Calculated properties

alpha-gallium(III) oxide, -2.4% equibiaxial strain in (10-10) by PBEsol → ΔE vs. the undeformed cell 13.22 meV atom⁻¹, mean in-plane stress σ∥ (positive = tensile) -9.240 GPa
HgMgAg2F6 (space group R-3) by PBEsol (remark: without LO-TO splitting) → highest-frequency Γ mode without LO–TO splitting 445 1/cm
AgHfSb (space group P4/nmm) by r2SCAN → mass density 9.726 g/cm3, mean nearest-neighbour distance 2.896 Å, lattice parameter a 4.548 Å, cell length c 6.737 Å, average Ag-site bond length (9 nearest neighbors) 3.090 Å
Cr3Pd2 (space group Fmmm) by PBEsol → D(E) averaged from about 0.4 eV below to about 0.4 eV above EF 1.066 states/eV per atom
In2BC2 (space group I4/mmm) by PBEsol → D(E) averaged from about 0.2 eV below to about 0.2 eV above EF 0.135 states/eV per atom, shear modulus (VRH average) 53.92 GPa, Young's modulus (Voigt–Reuss–Hill average) 139.5 GPa, elastic stiffness constant C11 200.5 GPa, elastic stiffness constant C12 67.70 GPa, elastic stiffness constant C13 34.56 GPa
Zr4Pt3HfN2 (space group Fmmm) by PBEsol → mean atomic volume 16.3 Å^3/atom
Mg7Zn (space group Fm-3m) by PBEsol (remark: doubtful: the k-mesh, or the interpolation on it, may be too coarse) → D(E) averaged from about 0.2 eV below to about 0.2 eV above EF 0.458 states/eV per atom
RhCaSiN (space group P4/nmm) by HSE06 → bulk modulus 130 GPa
AlMo2W (space group P42/mmc) by LDA (remark: doubtful: it includes the strain energy of another functional's geometry) → heat of formation -0.19 eV/atom
NaCs3S (space group Pm-3m) by r2SCAN → conduction-band effective mass 0.32 m_e
Zr2Zn3Cs2S8 (space group P-1) by PBEsol → shear modulus (VRH average) 13.89 GPa, Young's modulus (Voigt–Reuss–Hill average) 35.82 GPa, isotropic Poisson ratio (VRH) 0.289, aggregate compressional wave velocity VP 3.511 km s⁻¹, transverse elastic wave velocity in the polycrystal 1.912 km s⁻¹
VAl (space group Cm) by r2SCAN → bulk resistivity at room temperature 112.6 μΩ-cm
Au3RbSi (space group R3m), +1.5% equibiaxial strain in (11-20) by PET-OMat-S (machine-learned potential) → lowest zone-centre optic mode frequency (negative when imaginary) 31.39 1/cm
PbSn5O8 (space group P-1) by rVV10 → hole effective mass mh* harmonically averaged over directions 0.945 m_e, shear modulus (VRH average) 24.93 GPa, Young's modulus (Voigt–Reuss–Hill average) 61.12 GPa, maximum zone-centre phonon frequency ω_max of the modelled cell 621.3 1/cm, ΔH_mix relative to Sn3O4 (P21/c) and Pb3O4 (P21/c) 87.31 meV atom⁻¹, isotropic Poisson ratio (VRH) 0.226
YScPdCu (space group Amm2) by PBEsol → lowest zone-centre optic mode frequency (negative when imaginary) 101.9 1/cm, λep 0.318, electronic mean free path ℓ at room temperature 5.947 nm
LiRb2Sb (space group F-43m) by HSE06 → calculated VBM–CBM gap 1.46 eV
WLuMgCaO6 (space group Cm), constrained to the CaMgScWO6 lattice by PBEsol (remark: without LO-TO splitting) → highest-frequency Γ mode without LO–TO splitting 824 1/cm
Ta2BP (space group P63/mmc) by HSE06 → bulk modulus 240 GPa
LaCl2I (space group R-3m) by vdW-DF-cx → calculated Eg (direct) 2.347 eV
HgNaLiF6 (space group P312) by HSE06 → calculated VBM–CBM gap 0.00 eV
SnCu2Cl6 (space group R3) by HSE06+D3(BJ) → heat of formation -0.89 eV/atom
MoSi2-type AlAu2, +0.8% [110] uniaxial strain by OFR2 → mean atomic volume 16.2 Å^3/atom
Tl4LiBr3I2 (space group C2/m) by PET-MAD-S 1.6 (machine-learned potential) → bulk modulus 13 GPa
MgAl2HfO6 (space group R3) by MACE-MPA-0 (machine-learned potential) → bulk modulus 168 GPa